Task: estimate the HSE06 result for a germanium vacancy close to the Ge(001)/HfO2 interface (Ge side of interface 1 (upper Ge(001) face adjoining HfO2), depth 4.7 Å, site with 4 Ge neighbors) (remark: one site in one model; shallow levels aren't counted).
Answer: stable charge state at the Ge VBM 0.00 e and stable defect charge at the n-type limit of the Ge gap (E_F = E_CBM) -2 e